Simulation summary

At the CHGNet 0.3.0 (machine-learned potential) level, CuIn2SnO6 (P-6m2) (under biaxial strain of -1% in the (0001) plane) shows a volume per atom of 13 Å³ per atom.
At the DFT-PBE level, Sr2ZrRuO6 (C2/m) (+3% uniaxial strain along [100]) shows a DOS within ~0.2 eV of E_F of 0.281 states/eV per atom, a spin polarization near the Fermi level of -99.31 %, a largest local magnetic moment (spin contribution) of 1.095 μ_B, a strain energy E_s of 6.597 meV atom⁻¹ and a uniaxial stress σ (positive in tension) of 5.406 GPa.
At the DFT-PBEsol level, HfZrTiN3 (P3m1) (under biaxial strain of +0.5% in the (0001) plane) shows a DOS within ~0.2 eV of E_F of 0.341 states/eV per atom, a strain energy E_s of 0.727 meV atom⁻¹ and an average of the two in-plane principal stresses (tension taken as positive) of 2.341 GPa.
At the PBE+D3 level, orthorhombic SrSnO3 (Pnma) (+2% uniaxial strain along [010]) shows a hole eff. mass (directional harmonic avg.) of 2.148 m_e, a strain energy E_s of 2.839 meV atom⁻¹ and a uniaxial stress σ (positive in tension) of 3.492 GPa.
At the PET-OMat-S (machine-learned potential) level, TaGeSi (P3_212) shows a volume per atom of 16 Å³ per atom.
At the GW (G₀W₀@PBE) level, ordered AlP0.25As0.75 (I-42m) shows a calculated direct band gap of 2.131 eV.
According to PBE+D3(BJ), Al3NAs2 (I-4m2) has a calculated direct band gap of 0.296 eV.
At the PET-OMAD-S (machine-learned potential) level, TiMoN2 (P63/mmc) (+2% biaxial strain in the (0001) plane) shows a volume per atom of 10 Å³ per atom.
According to PBE+D3(BJ), Ge2SSe3 (P-3m1) has a DOS within ~0.4 eV of E_F of 0.253 states/eV per atom.
According to DFT-PBE, Co4GePb (P-6m2) has a volume per atom of 13 Å³ per atom.
In experiments on PbS (Fm-3m), the shear modulus is 32.6 GPa (galena, 293 K), the Young's modulus is 71.5 GPa (galena), the C11 is 127 GPa (galena, single crystal, 298 K), the C12 is 28.9 GPa (galena, 298 K) and the C44 is 24.8 GPa (galena, single crystal, 298 K). At the DFT-r2SCAN level, galena (PbS) (Fm-3m) shows an isotropic shear modulus μ (Hill approximation) of 32.36 GPa, an E_Hill of 81.89 GPa, an elastic stiffness coefficient c11 of 139.3 GPa, an elastic stiffness coefficient c12 of 17.67 GPa and an elastic stiffness coefficient c44 of 20.61 GPa.
According to DFT-PBE, Sc2AlGaO6 (R3) has a calculated direct band gap of 4.496 eV.
At the DFT-PBE level, RhCo2Ni (P3m1) shows a formation energy of 0.0 eV/atom.
At the DFT-PBEsol level, Li4CdGeO4 (C2/m) shows a mass density of 4.293 g/cm^3, a mean nearest-neighbour (NN) spacing of 1.920 Å, a lattice parameter a of 12.68 Å, a unit-cell parameter b of 2.932 Å, a lattice constant c of 5.927 Å and a conventional-cell β of 103.7 deg.
Experiment gives Ti0.5Zr0.5O2 (Pbcn) a formation enthalpy of -3.4964 eV/atom (298 K). According to DFT-r2SCAN, ordered Ti0.5Zr0.5O2 (R-3m) (remark: doubtful: it includes the strain energy of another functional's geometry) has a formation energy of -3.4 eV/atom.
At the DFT-PBEsol level, TlGeI3 (R3m) (under uniaxial strain of +0.8% in the [0001] direction) shows a calculated direct band gap of 0.497 eV.